{"formula": "bare monoclinic HfO2(-111)", "case": "one impact of a neutral 35 eV Ar atom, incident along the normal, on a line that passes 0.80 Å from O 1.2 Å below the top and 1.59 Å from Hf 1.2 Å below the top, slab at 0 K, at the moment of the greatest force on the projectile", "xc": "r2SCAN molecular dynamics", "remark": "one trajectory, not a mean", "force on the projectile [eV/Å]": 33.2, "distance from the projectile to the nearest O atom [Å]": 1.74, "depth of the projectile (below the host's highest atom, negative above it) [Å]": 0.39, "kinetic energy of the projectile [eV]": 8.80}